| Compound | Symmetry | Case | Theory | Remark | Principal ⁹¹Zr hyperfine value (smallest in size) [MHz] | Principal ⁹¹Zr hyperfine value (middle in size) [MHz] | Principal ⁹¹Zr hyperfine value (largest in size) [MHz] |
|---|---|---|---|---|---|---|---|
| ZrSiO4 | I41/amd | La on Zr's site next to a vacancy of O, charge 0, spin 1/2, about Cs symmetry, nucleus: Zr with 7 O at 2.06 to 2.26 Å, 3.17 Å from the atom with the most spin | DFT-HSE06 | this charge is never the stable one; the isotropic part is numerically unsure by about 3 MHz; the isotropic part lacks core polarization | -1.32 | 6.56 | 7.33 |
| monoclinic ZrO2 | - | Y(Zr)–F(O) center, charge -1, spin 1/2, on the O site with 3 Zr at a mean 2.09 Å, about C1 symmetry, nucleus: Zr with 6 O at 2.09 to 2.30 Å and 1 F at 2.18 Å, with the most spin | DFT-HSE06 | hardly checked against measurements for such a metal; much of the isotropic part may be the PAW potential's error; the isotropic part is numerically unsure by about 3 MHz; the orbital term is left out, and may be large; the isotropic part lacks core polarization | 26.5 | 53.5 | 65.4 |